Computed values

formula & space group & functional & remark & highest zone-center phonon frequency [cm⁻¹] \\
\hline
BeSiO3 & Aem2 & HSE06 & without LO-TO splitting & 1136 \\
Hf$_{2}$BaRaO$_{6}$ & Fm$\bar{3}$m & HSE06 & without LO-TO splitting & 804 \\
Sn$_{2}$CsI$_{5}$ & Cmmm & r2SCAN+rVV10 & without LO-TO splitting & 111 \\
GeCl$_{4}$ (germanium tetrachloride) & P2$_{1}$/c & r2SCAN+D4 & without LO-TO splitting & 454 \\
α-sodium aluminate & - & r²SCAN & without LO-TO splitting & 682 \\
GaNaRb$_{2}$As$_{2}$ & Ibam & r²SCAN & without LO-TO splitting & 220 \\
PN$_{2}$H (phospham) & P2$_{1}$2$_{1}$2$_{1}$ & r²SCAN & without LO-TO splitting & 3417 \\
Li$_{3}$Al$_{3}$O$_{2}$C$_{4}$N$_{8}$ & P$\bar{3}$m1 & r²SCAN & without LO-TO splitting & 2355 \\
orthorhombic Cu$_{2}$BaSe$_{2}$ & - & r²SCAN & without LO-TO splitting & 196 \\